At the DFT (PBEsol) level, SnCd6S3Se4 in R3m shows a volume of 21.7 Å³ per atom.
At the DFT (r2SCAN) level, hexagonal Ga<sub>3</sub>PdNi<sub>2</sub>Mg<sub>3</sub> in P-6 (+2% [11-20] uniaxial strain) shows a volume of 15.0 Å³ per atom.
At the rSCAN level, rhombohedral CsBrF<sub>6</sub> in R-3m (remark: doubtful) shows a mean electron mass of 2.08 electron masses.
At the DFT (r2SCAN) level, monoclinic Cu<sub>5</sub>Ge in C2/m (under biaxial strain of -3.6% in the (100) plane) shows a lattice constant a of 8.330 Å, a lattice constant b of 3.559 Å, a lattice constant c of 4.934 Å, a density of 9.273 g/cm³, a mean distance to the nearest neighbour of 2.444 Å and a shortest distance from Cu to its first shell of neighbours of 2.432 Å.